Calculated properties

DFT (r2SCAN) gives an O atom (bonded to 1 In, 1 Ga and 1 Zn; 3.68 Å from the defect) at an O vacancy (charge 0; the missing O was bonded to 1 Ga and 3 Zn; nearest metals Ga at 1.5 Å, Zn at 1.5 Å, Zn at 2.6 Å, Zn at 2.7 Å and Ga at 3.6 Å) in InGaZnO4 in the amorphous state (remark: not checked against measurements; a learned potential made the glass; with the core hole its sign may differ) an O 1s BE shift (initial state only) vs. mean O BE of the defect-free film of 0.09 eV and an initial-state ΔBE(O 1s) vs. the same atom without the defect of 0.10 eV. optB88-vdW//rev-vdW-DF2 gives the reaction Mo(CH2CHCH2)Cp(CO)2* → Mo(CH2CCH2)Cp(CO)2* + H* on Mo(321) (remark: this method puts whole depositions too far uphill) a ΔE of reaction with adsorbates at infinite separation of -0.59 eV. DFT (r2SCAN) gives an As-on-O substitution in α-quartz silicon(IV) oxide (P3221) (net magnetization 1 μB (q = +2), 0 μB (q = +1), metastable geometry for q = +1) (remark: it has rearranged away from the named sites; a lower electronic state was found; a lower state was found) an offset ΔQ of the potential energy curve minima for charge states +2 and +1 of 2.17 amu^½ Å and a maximum atomic displacement between charge states +2 and +1 of 0.14 Å. r²SCAN+rVV10 gives a free-standing (011) film of 8 cation layers cut from monoclinic (P21/c) ZrO2 (2×1 cell, bare) (remark: not checked against measurements) a σ_surf along the 10.26 Å cell vector (tension-positive convention) of -1.31 N/m, an in-plane surface stress normal to the 10.26 Å lattice vector (positive = tensile) of 2.10 N/m and an absolute in-plane shear surface stress parallel to the 10.26 Å cell edge of 0.28 N/m. ωB97M-V/SMD//B3LYP-D4 gives HF attack on a SiH2(GeH3)-GeH3 cluster representing SiGe with Si–Ge bond rupture in aqueous medium (3 additional explicit water molecules, 1 M etchant, associative mechanism) (remark: this method missed its lab check) an electronic energy of the post-reactive complex measured from the reactants at infinite separation of -79.8 kJ/mol. rev-vdW-DF2//r²SCAN+rVV10 gives adsorbed WF6 on β-Si3N4(0001) with surface densities of 6.0 nm⁻² NH2 and 6.0 nm⁻² NH (molecularly adsorbed at 0.67 per nm²) (remark: not checked against measurements) an adsorption energy, negative when adsorption is favourable of -0.77 eV. hybrid DFT (HSE06) predicts that N migration by the interstitial mechanism in C (Fd-3m) (path: the lowest for long-range travel, charge 0) has an activation energy for migration of 1.94 eV. rev-vdW-DF2 predicts that a 3-atom Mo cluster on Si(100)-(2×1), with one OH and one H on each dimer, and every OH on the same side of the row (lowest form found, including any reaction with the surface) (remark: the same calculation in r2SCAN+rVV10 missed its lab check; an atom lies within the surface; it reacts with the surface, and a lower structure may well be missing) has a formation energy per atom with respect to bulk metal of 2.04 eV and a mean adsorption energy per atom relative to free atoms (positive = exothermic) of 4.72 eV. RPBE//rev-vdW-DF2 predicts that the reaction SiO* → O* + Si* on Ru(10-11) has a transition-state energy relative to the adsorbed reactant of 0.43 eV and an Ea,app (from the gas-phase reactant) of -2.34 eV. PBEsol on HSE06 geometries gives a H interstitial adjacent to a N-on-O substitution in monoclinic hafnium(IV) oxide (P21/c) (charge -1, spin 1/2, on the O site with 3 Hf at a mean 2.08 Å, about C1 symmetry, nucleus: Hf with 7 O at 2.05 to 2.26 Å, 5.71 Å from the atom with the most spin) (remark: this charge is never the stable one) an integrated spin magnetization in the atom's Voronoi volume of 0.015 electrons. r²SCAN+rVV10 predicts that 1T-ZrS2 monolayer, free-standing, with one top-side S point vacancy and one Sc atom (remark: this method missed its lab check; may not be converged) has a transition-state energy for penetration relative to the free atom of -2.78 eV, a saddle-point energy for Sc permeation through the sheet, relative to bulk Sc of 1.41 eV and a transition-state energy of through-layer migration, adatom on the pristine layer as reference of 2.05 eV. binary-encounter-Bethe (BEB) theory on Hartree-Fock orbitals with an ωB97M-V threshold predicts that gaseous Si(NCO)3 (name: tris(isocyanato)silicon) (remark: not checked against measurements) has a total electron-impact ionization cross section at 10 eV of 0.139 Å², a total electron-impact ionization cross section at 12 eV of 0.329 Å², a total electron-impact ionization cross section at 15 eV of 1.10 Å², a total electron-impact ionization cross section at 20 eV of 3.12 Å², a total electron-impact ionization cross section at 30 eV of 7.50 Å² and a total electron-impact ionization cross section at 50 eV of 11.9 Å². PBEsol on r²SCAN+rVV10 geometries predicts that a (111)-oriented SrTiO3/CaHfO3 perovskite superlattice (1 and 1 cation planes in turn, stress-free, space group Pc, pseudocubic axes a ≤ b ≤ c) (remark: not checked against measurements) has a mean Born dynamical charge of strontium in the a direction of 2.45 e, a mean Born charge of strontium in the b direction of 2.51 e, an average c-axis Born charge of strontium of 2.51 e, a mean Born dynamical charge of calcium in the a direction of 2.44 e, a mean Born charge of calcium in the b direction of 2.48 e and an average c-axis Born charge of calcium of 2.48 e. scalar-relativistic r²SCAN gives the xenon–barium neutral-atom pair in isolation (lowest electronic state identified) a highest occupied orbital eigenvalue εH at 3.75 Å of -2.98 eV, a highest occupied orbital eigenvalue εH at 4 Å of -3.05 eV and a highest occupied orbital eigenvalue εH at 4.4 Å of -3.14 eV. a collision-limit estimate on ωB97M(2)//PBE0-D3(BJ) predicts that the gas-phase reaction PtBr4 → PtBr3 + Br (remark: not checked against measurements; the functionals disagree widely; a ground state's spin is unsure) has an upper bound on log10(k∞/s⁻¹) at 200 °C of 0.9, an upper bound on log10(k∞/s⁻¹) at 300 °C of 3.7 and an upper bound on log10(k∞/s⁻¹) at 400 °C of 5.6. PBE0-D3(BJ)//ωB97X-D3(BJ) predicts that gas-phase SiH3⁺ formation via e⁻ + V(SiH3)3 → V(SiH3)2 + SiH3⁺ + 2e⁻ (remark: not checked against measurements) has a thermodynamic threshold (T = 0 K) of 9.75 eV.